First-principles data

Rh2NbMo5 (P-4m2) was studied in r2SCAN-L, where its density of states within about 0.2 eV of the Fermi energy equals 1.279 states/eV per atom.

Within HISS, Ti3S2Te4 (P3m1) (at 4 GPa) is found to have a density of states within about 0.2 eV of the Fermi energy of 0.225 states/eV per atom.

FeB-type TiSi (Pnma) (+0.5% biaxial strain in the (001) plane) was studied in DFT-LDA, where its density of states within about 0.2 eV of the Fermi energy equals 0.317 states/eV per atom.

ZnTa2Ti3 (Cmmm) was studied in HSE (remark: doubtful: the cells may differ in a second way, such as a distortion that only some of them made, so their differences needn't come from the stated change), where its density of states within about 0.2 eV of the Fermi energy equals 0.854 states/eV per atom.

GaNiTi2 (P4/mmm) (with the lattice vectors of Sc2NiGa) was studied in PBEsol+SOC, where its density of states within about 0.2 eV of the Fermi energy equals 1.342 states/eV per atom, its maximum local spin moment equals 0.350 Bohr magnetons and its magnitude of the largest atomic orbital magnetic moment equals 0.011 Bohr magnetons.

PtRu3Y2 (R-3m) was studied in HSE, where its density of states within about 0.2 eV of the Fermi energy equals 0.386 states/eV per atom.

AuMgSr2 (R3m) was studied in HSE, where its density of states within about 0.2 eV of the Fermi energy equals 0.593 states/eV per atom and its ⟨v_F⟩ equals 5.668 10⁵ m/s.

cobalt distannide (I4/mcm) (uniaxial [110] strain of -1.5%) was studied in r²SCAN, where its density of states within about 0.2 eV of the Fermi energy equals 0.455 states/eV per atom, its strain-induced change in total energy equals 2.525 meV/atom and its uniaxial stress (tension positive) equals -2.921 GPa.

CuGeAsS (R3m) was studied in vdW-DF-cx, where its density of states within about 0.2 eV of the Fermi energy equals 0.080 states/eV per atom.

TaZr3CN3 (Amm2) was studied in GGA-PBEsol, where its density of states within about 0.2 eV of the Fermi energy equals 0.318 states/eV per atom, its G_H equals 174.1 GPa, its Hill Young's modulus E_H equals 432.1 GPa, its Poisson's ratio (Hill) equals 0.241, its polycrystalline P-wave velocity equals 7.499 km/s and its transverse wave speed c_T in a polycrystalline solid equals 4.380 km/s.

Within BEEF-vdW, Sc2TiSnN (P4/mmm) is found to have a density of states within about 0.2 eV of the Fermi energy of 0.876 states/eV per atom.

AlCuRu (P4/nmm) (with the lattice vectors of FeCuAl) was studied in optB86b-vdW+SOC, where its density of states within about 0.2 eV of the Fermi energy equals 0.752 states/eV per atom.

Within SCAN, IrCa2 (Fm-3m) is found to have a density of states within about 0.2 eV of the Fermi energy of 0.800 states/eV per atom and a ⟨v_F⟩ of 3.891 10⁵ m/s.

CoTe5 (P2/m) (at 3 GPa) was studied in GGA-PBEsol, where its density of states within about 0.2 eV of the Fermi energy equals 0.582 states/eV per atom.

InZrHf (P4/nmm) was studied in HSE, where its density of states within about 0.2 eV of the Fermi energy equals 0.650 states/eV per atom.

Within PBEsol+SOC, GaCu8 (I4/mmm) is found to have a density of states within about 0.2 eV of the Fermi energy of 0.305 states/eV per atom.

In3S2 (R-3m) (with the lattice vectors of Sc3S2) was studied in HSE, where its density of states within about 0.2 eV of the Fermi energy equals 0.205 states/eV per atom.

Within WC, Mg2AuAg (Fm-3m) (started as I4/mmm) is found to have a density of states within about 0.2 eV of the Fermi energy of 0.277 states/eV per atom and a ⟨v_F⟩ of 12.45 10⁵ m/s.

Within DFT-LDA, Cu3AgCo (R3m) is found to have a density of states within about 0.2 eV of the Fermi energy of 0.658 states/eV per atom, a spin polarization P close to the Fermi level of -51.71 % and a maximum local spin moment of 1.563 Bohr magnetons.

Al2ZnAu3 (P4/mmm) (with the lattice vectors of Ni3ZnAl2) was studied in HISS, where its density of states within about 0.2 eV of the Fermi energy equals 0.161 states/eV per atom.

Ir3Rh (Pm-3m) was studied in LDA+SOC, where its density of states within about 0.2 eV of the Fermi energy equals 1.026 states/eV per atom.

Ru3TaSc2Si3 (Amm2) was studied in HSE, where its density of states within about 0.2 eV of the Fermi energy equals 0.286 states/eV per atom.

Rh3CaSiGe (P-6m2) was studied in LDA (VWN), where its density of states within about 0.2 eV of the Fermi energy equals 0.366 states/eV per atom.

Within HISS+SOC, RuYLa2Ca (P4/mmm) (with the lattice vectors of SrLa2YRu) is found to have a density of states within about 0.2 eV of the Fermi energy of 0.794 states/eV per atom.